First-principles data

| crystal | symmetry | system | theory | remark | result |
|---|---|---|---|---|---|
| the aqueous reaction HOCl + GeH(GeH3)3 → HCl + GeH(GeH3)2(OGeH3) | - | undissociated molecules at 1 mol/L in pure water, no explicit solvent | ωB97M-V/SMD//B3LYP-D4 | checked against only a few measurements | Gibbs free energy change for the reaction at 25 °C -250.5 kJ mol⁻¹; Eel(products) − Eel(reactants) -253.6 kJ mol⁻¹ |
| baddeleyite-type HfO₂ | - | copper in an interstitial position adjacent to magnesium on the hafnium site, charge +2, spin 1/2, about C1 symmetry, nucleus: O with 2 Hf at 2.12 to 2.17 Å and 1 Mg at 2.15 Å, with the most spin | HSE06 hybrid DFT | - | ¹⁷O isotropic hyperfine coupling constant -44.6 MHz; A_dip(¹⁷O) (A∥ = A_iso + 2A_dip) -121 MHz; nuclear quadrupole coupling constant of ¹⁷O -14.6 MHz; quadrupolar asymmetry parameter ηQ 0.28; net spin within the atom's Voronoi cell 0.810 electrons; s contribution to the site's PAW-sphere spin magnetisation 0.011 electrons |
| amorphous In-Ga-O with In:Ga = 1:1 | - | In atom (bonded to 6 O at 2.15 to 2.26 Å), defect-free, quenched sample 6 | r2SCAN meta-GGA | such values missed their lab check, which had only other elements; a learned potential made the glass | C_Q(¹¹⁵In) 210 MHz; ηQ 0.20 |
| GaSb | F4̄3m | under a constant hydrostatic pressure of 4 GPa, in tension along [100], other stresses relaxed, stress and strain counted from the hydrostatic state | r2SCAN meta-GGA | - | tensile stress (true) at 27.5% extension 15.7 GPa; tensile stress (true) at 28.7% extension 15.4 GPa; tensile stress (true) at 30% extension 14.7 GPa |
| Zn4SeS3 | P-43m | Hf on Zn's site, an ordered alloy | HSE06 hybrid DFT | spin-orbit coupling matters here, and is left out; less sure for a partly filled d or f shell; the host's gap may be too narrow | (2+/+) charge transition level above the VBM 2.01 eV; (2+/+) charge transition level below the CBM 1.02 eV; (+/0) charge transition level above the VBM 2.66 eV; (+/0) charge transition level below the CBM 0.37 eV |
| otherwise clean InP(110) | - | reaction In(CH3)2* → InCH3* + CH3* (decomposition of an adsorbed fragment; the group's CH3 moves to a surface In atom that is bonded to its site, and its In atom bonds to a surface In atom that is bonded to its site) at two bonded surface atoms (In-CH3 and P-In(CH3)2), 1.47 nm² cell | transition-state theory on r2SCAN+rVV10 | this method missed its lab check on barriers; the surface rearranged as it relaxed | base-10 logarithm of the rate constant (s⁻¹) at 400 °C, with the start of the path as the reference state 8.6; base-10 logarithm of the rate constant (s⁻¹) at 550 °C, with the start of the path as the reference state 9.4; base-10 logarithm of the rate constant (s⁻¹) at 700 °C, with the start of the path as the reference state 9.9 |
| amorphous In-Ga-O with In:Ga = 1:2 | - | O atom (bonded to 2 In and 1 Ga; 3.44 Å from the defect) at an O vacancy holding one H (charge -1; as H on metal; the missing O was bonded to 3 Ga; nearest metals Ga at 2.0 Å, Ga at 2.0 Å, Ga at 2.6 Å, In at 3.2 Å and Ga at 3.3 Å) | r2SCAN meta-GGA | such values missed their lab check; a learned potential made the glass; metals trap two of the electrons, and in HSE06 such forms are almost never as stable as charge +1 | ¹⁷O quadrupole coupling C_Q (eQV_zz/h) 5.33 MHz; ηQ 0.56 |
| reaction Ru(dmpd)2* → Ru(CH3C(CH2)CHC(CH2)CH2)(dmpd)* + H* on Ru(10-15) precovered with 11.8 H per nm² | - | 1.69 nm² cell, dmpd: 2,4-dimethylpentadienyl | harmonic transition-state theory on rev-vdW-DF2 | this method missed its lab check on clean surfaces' barriers; an adsorbed state may be short-lived; may be too fast, as any rise to the separated fragments isn't counted | decadic logarithm of the forward rate coefficient in s⁻¹ at 200 °C 6.4; decadic logarithm of the forward rate coefficient in s⁻¹ at 300 °C 7.5; decadic logarithm of the forward rate coefficient in s⁻¹ at 400 °C 8.4 |
| Al diffusion along the coincidence interface of Cu(111) with two sheets of 2H-MoS2 | - | matched at 19:12 surface cells, rotated by 6.6°, MoS2 strained by -0.2% and -0.2% | rev-vdW-DF2 | the same calculation in r2SCAN missed its lab check; an idealized interface | energy of the segregated solute minus that at its most stable site in bulk Cu 0.08 eV |
| Ni₃Si | Pm3̄m | molybdenum on the silicon site, rich limits set by the pure elements or spontaneous vacancies, ignoring other compounds | RPBE on r2SCAN geometries | not checked against measurements | dissolution energy of Mo from bulk Mo (Ni-rich) 0.12 eV; dissolution energy of Mo from bulk Mo (Si-rich) 1.82 eV |
| amorphous In-Zn oxide (In:Zn = 1:2) | - | O atom (bonded to 2 In and 2 Zn at 1.93 to 2.30 Å) (the higher in coupling of 2 such), defect-free, quenched sample 4 | r2SCAN meta-GGA | such values missed their lab check; a learned potential made the glass | ¹⁷O quadrupole coupling C_Q (eQV_zz/h) 3.42 MHz; ηQ 0.44 |
| amorphous mixed oxide of indium, gallium and zinc in the atomic proportions 3:1:1 | - | In atom (with a share of the trapped electrons; neighbours O at 2.13, 2.20 and 2.30 Å; nearest metal In at 2.93 Å; 3.19 Å from the defect) at interstitial H (charge -1; as a hydroxyl; nearest metals Ga at 2.6 Å, Ga at 2.7 Å, In at 2.7 Å, In at 2.8 Å and In at 3.2 Å) | r2SCAN meta-GGA | such values missed their lab check, which had only other elements; a learned potential made the glass; metals trap two of the electrons, and in HSE06 such forms are almost never as stable as charge +1 | C_Q(¹¹⁵In) -418 MHz; ηQ 0.27 |
| wurtzite ZnO | P63mc | Cu on Zn's site next to Mg on Zn's site, charge 0, spin 1/2, about C1 symmetry, nucleus: O with 1 Mg at 1.95 Å, 1 Cu at 1.97 Å and 2 Zn at 1.97 to 1.98 Å, 1.97 Å from the atom with the most spin | DD-PBE0 on HSE06 geometries | - | ¹⁷O isotropic hyperfine coupling constant -11.7 MHz; A_dip(¹⁷O) (A∥ = A_iso + 2A_dip) -7.85 MHz; nuclear quadrupole coupling constant of ¹⁷O 2.41 MHz; net spin within the atom's Voronoi cell 0.041 electrons |
| chlorine-passivated Si(100)-2×1 surface with one chlorine atom on each dimer atom | - | etch step (*Si)SiCl3 + H2O(g) → *SiH + SiCl3(OH)(g) (H2O breaking the last Si-Si back bond; once the site has reacted with 2 Cl2), 1.18 nm² cell | HSE06-D3(BJ)//r2SCAN+rVV10 | not checked against measurements; includes the strain of a crowded layer | adsorption energy ΔE_ads of the unreacted species (more negative = more strongly bound) -0.11 eV |
| Si-O bond breaking by H2O in the water-solvated SiF₃-OSi(OH)₃ cluster model of SiO₂ | - | 1 further explicit water, in pure water, associative path | LC-ωPBE-D3(BJ)/SMD//B3LYP-D4 | this method missed its lab check; the vibrations don't confirm a saddle | ΔG‡ at 25 °C (maximum rise in G from the reactants or any prior minimum) 48.9 kJ mol⁻¹; log₁₀(k_TST/s⁻¹) per bond (pure H₂O, 25 °C) 4.2 |
| HfSiO4 | I41/amd | interstitial Ti, in the lowest form on its migration path | r2SCAN meta-GGA | depends on the cell's size; a rival form or path lies close; not checked against measurements | lowest principal value of the force dipole tensor at defect charge q = +4, Fermi level at the top of the valence band (positive when it dilates the crystal) 15.9 eV; elastic dipole tensor, middle principal component, q = +4, EF at VBM, positive if the defect expands the lattice 23.5 eV; most positive principal value of the elastic dipole tensor for charge state +4, Fermi level pinned at the VBM (positive for an expansive defect) 27.7 eV |
| amorphous GeSe | - | reaction Ge-Se + NH3 → Ge-NH2 + H-Se of one molecule with one Ge-Se bond, at one 2.4 Å bond picked as typical, with the attacked Ge bonded to 2 Se and 2 Ge, and the leaving Se to 2 Ge at an angle of 94° to the bond, in the product | r2SCAN+rVV10 | a learned potential made the glass; other bonds change too | Ge(attacked)–Se(leaving) distance 4.90 Å; Ge···N separation of the attacked centre and the guest molecule's N 1.97 Å; r(N_mol···H_transferred) 3.04 Å; leaving Se–transferred H separation 1.48 Å |
| ZrSi2 | Cmcm | Ca migration by the vacancy mechanism, on Si's site, paired with a vacancy of Si, axes c < a < b | RPBE on r2SCAN geometries | the same calculation in r2SCAN missed its lab check | diffusion activation energy at constant vacancy concentration 0.69 eV |
| MgO | - | oxygen vacancy defect adjacent to boron on the magnesium site, charge +2, spin 1/2, about Cs symmetry, nucleus: Mg with 5 O at 2.03 to 2.21 Å, 3.05 Å from the atom with the most spin, mean of 2 alike | HSE06 hybrid DFT | the isotropic part lacks core polarization | isotropic HFCC of magnesium-25 -17.6 MHz; anisotropic ²⁵Mg hyperfine coupling constant b (A∥ = a + 2b) -1.67 MHz |
| gaseous Si(SH)4 | - | name: tetrakis(sulfanyl)silane | G0W0@ωB97X-D3(BJ)//ωB97X-D3(BJ) | - | electron binding energy of occupied level 7, numbered downward from the highest with degenerate levels taken together 15.0 eV; electron binding energy of occupied level 8, numbered downward from the highest with degenerate levels taken together 16.9 eV |
| amorphous HfOF₂ | - | reaction Hf* + 4 F* + 4 HNMe2(g) → Hf vacancy + Hf(NMe2)4(g) + 4 HF(g) at a top Hf atom (originally bonded to 6 F), 1.39 nm² cell | ωB97M-V//r2SCAN+rVV10 | r2SCAN+rVV10 missed its lab check on which materials etch; one site of one small amorphous model | total reaction energy per atom removed 7.78 eV |
| S vacancy near the interface of a-Al₂O₃ on ML MoS₂ | - | 1.5 Å into the monolayer MoS2 from interface 1, at a site bonded to 3 Mo | TASK | one site in one model; a broken-symmetry spin state; the same calculation in HSE06 missed its lab check | thermodynamic charge transition level ε(0/-1) relative to the valence band maximum of monolayer MoS₂ 1.44 eV |
| monoclinic O₂Zr | - | molybdenum on the zirconium site, charge 0, spin 1, about C1 symmetry, nucleus: Zr with 7 O at 2.06 to 2.26 Å, 3.45 Å from the atom with the most spin | HSE06 hybrid DFT | - | net spin within the atom's Voronoi cell 0.004 electrons; s contribution to the site's PAW-sphere spin magnetisation 0.001 electrons; d contribution to the site's PAW-sphere spin magnetisation 0.002 electrons |
| clean W(110) surface | - | O atom (in C11H10Co2O5; bonded to C, and to 3 W of the surface) of the adsorbed product of the step CCTBA → CO* + C11H10Co2O5* (CCTBA dissociates at its Co-C bond), coverage 0.88 per nm² | r2SCAN on r2SCAN+rVV10 geometries | the product may have lower forms | ground-state partial charge on O from Bader analysis -1.17 e; final-state Bader charge of O, including the core-hole charge -0.78 e; Bader electrons gained by the adsorbate upon core-hole creation (overestimates the charge transfer) 0.81 |
| CH₂C(OH)CHCO/Rh(100) | - | - | r2SCAN+rVV10//rev-vdW-DF2 | the same calculation in rev-vdW-DF2 missed its lab check | adsorption energy (negative values indicate binding) -4.05 eV; formation energy (gas-phase references: CH₄, H₂O, H₂) 3.77 eV |
| Ir(100) surface reaction cyclo[C(CO)CHCHCHCH](ad) → cyclo[CCHCHCHCH](ad) + CO(ad) | - | - | harmonic transition-state theory on optB88-vdW//rev-vdW-DF2 | the same calculation in rev-vdW-DF2 missed its lab check on barriers | decadic logarithm of the forward rate coefficient in s⁻¹ at 200 °C 6.7; decadic logarithm of the forward rate coefficient in s⁻¹ at 300 °C 7.9; decadic logarithm of the forward rate coefficient in s⁻¹ at 400 °C 8.8; log10 kb (s⁻¹ per site, unit coverages) at 300 °C 2.0; log10 of the probability of reaction per surface impingement from the gas at 300 °C 0.0 |
| interstitial oxygen near the interfaces of a HfO₂/SiO₂ bilayer dielectric on Si(110) | - | 0.9 Å into the amorphous SiO2 from interface 3, the second interface of SiO2 with HfO2, bonded to 1 Hf + 1 O + 1 Si at charge 0, bonded to 1 Hf + 1 Si at charge -2, Fermi level at the VBM of Si, against O2 molecules | HISS | one site in one model; not checked against measurements | ΔEf, charge state 0 1.62 eV |
| amorphous mixed oxide of indium, gallium and zinc in the atomic proportions 1:2:1 | - | O atom (bonded to 2 Ga and 2 Zn; 3.65 Å from the defect) at an O vacancy holding one H (charge +1; as H on metal; the missing O was bonded to 1 In, 1 Ga and 1 Zn; nearest metals Ga at 1.8 Å, Zn at 2.3 Å, In at 2.6 Å, Ga at 3.2 Å and Zn at 3.3 Å) | HSE06 on r2SCAN geometries | such values missed their lab check; a learned potential made the glass | ¹⁷O quadrupole coupling C_Q (eQV_zz/h) -2.20 MHz |
| a parallel bilayer of WS2 on MoS2 sliding from AbA BcB to AbA CaC stacking | - | sites lettered from the bottom, anions in capitals, strained to a common lattice | rev-vdW-DF2 | not checked against measurements; this method probably binds layers somewhat too strongly | interlayer E_bind for AbA CaC stacking 22.41 meV/Å²; activation energy for sliding away from AbA CaC stacking 16.26 meV per unit cell; activation energy per unit area for sliding away from the AbA CaC registry 1.873 meV/Å²; sliding barrier out of AbA BcB stacking 15.27 meV per unit cell |
| gas-phase ion-pair formation e⁻ + IrCp(CO)(NCMe) → IrCp(NCMe)⁻ + CO⁺ + e⁻ | - | NCMe: acetonitrile | B2GP-PLYP-D3(BJ)//ωB97X-D3(BJ) | not checked against measurements | thermodynamic energy threshold E_thr at 0 K 15.33 eV |
| bare Mo(110) | - | band of the symmetric W-C stretch of C bonded to O and W (mixed with the skeletal bend at C bonded to O and W; one mode per cell) at the reacting site after the step W(CO)6 → W(CO)5* + CO*, 1.1 nm² cell | rev-vdW-DF2 | not checked against measurements; the product may have lower forms | surface-normal component of the infrared intensity per cell 4.1 km/mol |
| bare Ag(111) surface | - | ordered monolayer of the alkyne C14H26 (R-C≡CH → RCC* + ½ H2, R = dodecyl), 3.97 molecules per nm², 2 per cell | r2SCAN+rVV10 on rev-vdW-DF2 geometries | this kind of calculation missed its lab check; such changes were mostly too negative | work function shift ΔΦ on coating -1.35 eV |